Computed values

ωB97M-V//ωB97X-D3(BJ) gives the gas-phase abstraction reaction of SiHCl₃ with SiCl₃ to give SiHCl₂ and SiCl₄ an enthalpy of reaction at 298 K of 4.3 kJ/mol, a ΔrG(100 °C, 1 bar) of 6.6 kJ/mol, a ΔrG(200 °C, 1 bar) of 7.2 kJ/mol, a ΔrG(300 °C, 1 bar) of 7.8 kJ/mol and a ΔrG(400 °C, 1 bar) of 8.3 kJ/mol. HSE06 hybrid DFT predicts that Pd₅ZnP [#123] (remark: not checked against measurements) has a Fermi surface area (both spin channels included) of 19.2 Å⁻², a mean Fermi velocity vF of 8.10 ×10⁵ m/s and an electronic density of states at the Fermi energy, N(EF) of 0.227 states/(eV atom). B2GP-PLYP-D3(BJ)//ωB97X-D3(BJ) predicts that the process e⁻ + Be(OH)₂ → Be(OH) + OH⁻ (dissociative attachment, gas phase) (remark: not checked against measurements) has a 0 K thermochemical limit for the reaction of 4.11 eV. HSE06 on r2SCAN geometries gives an O atom (bonded to 2 Ga and 1 Zn; 3.43 Å from the defect) at an O vacancy holding one H (charge +1; as H on metal; the missing O was bonded to 2 Ga and 1 Zn; nearest metals Ga at 1.9 Å, Zn at 2.4 Å, Ga at 2.9 Å, Ga at 3.0 Å and In at 3.5 Å) in InGaZnO₄ in the amorphous state (remark: such values missed their lab check; a learned potential made the glass) a C_Q(¹⁷O) of 6.31 MHz. r2SCAN meta-GGA gives ZnO (P63mc) with Si on 1.39% of the Zn sites (5.9×10²⁰ cm⁻³) (periodic array of neutral dopants, at the undoped r2SCAN lattice, no spin-orbit coupling) (remark: not checked against measurements) a ΔE on doping of the lowest split VBM level of -0.309 eV, a spectral weight in the lowest-energy level arising from valence band edge splitting of 17 %, an energy shift upon doping of the second-lowest component of the split valence band maximum of 0.055 eV and a spectral weight of the second-lowest sublevel of the split valence band edge of 73 %. r2SCAN+rVV10 gives a freestanding anatase (I41/amd) TiO₂ (001) slab with 6 cation layers (2×2 slab model with a 57 Å² cross section, 8 H₂O added to each of its two faces) (remark: not checked against measurements; these methods wrongly put other TiO2 phases below rutile) an energy with respect to bulk rutile (P42/mnm) and gas-phase H₂O at 0 K of -285.1 meV per cation and a bulk transformation energy from rutile (P42/mnm) to the polymorph from which the slab was cut of -4.3 meV per cation. PBEsol on r2SCAN geometries predicts that Pt on Ag's site at the top of the slip by 1/6[11-2] on (111) in Ag [#225] (remark: not checked against measurements) has a ΔE_seg (site adjacent to the fault plane, nearest position, negative = segregation favored) of 0.048 eV and a minimum segregation energy among sites near the fault, negative if attractive of 0.000 eV. transition-state theory on HSE06-D3(BJ)//r2SCAN+rVV10 gives HfI4 adsorbed on a full inhibitor layer of (dimethylamino)trimethylsilane (bound by SiMe3(NMe2) + H* → SiC3H9* + C2H7N; 2.8 per nm²) on amorphous SiO2 with 4.1 OH per nm² (1.45 nm² cell, gas at 10 Pa) (remark: not checked against measurements; one patch of a glass that a learned potential made; the slab has a lower form; with estimated vibrations) a log10(equilibrium coverage) of the molecularly adsorbed species at 250 °C, as a fraction of sites and with reactions neglected of -8.5.